{"formula": "monoclinic cesium silver sulfide CsAg3S2", "sg": "No. 12", "xc": "r²SCAN+rVV10", "mass density [g/cm³]": 6.08, "energy above the lowest-energy combination of other phases [meV/atom]": -17, "energy of cohesion [eV atom⁻¹]": 3.25}
{"formula": "PbFCl-type CaHCl", "sg": "P4/nmm", "experiment": "density 2.45 g/cm³ (PbClF type, 298 K)", "xc": "r²SCAN+rVV10", "mass density [g/cm³]": 2.59, "energy above the lowest-energy combination of other phases [meV/atom]": -42, "energy of cohesion [eV atom⁻¹]": 3.76}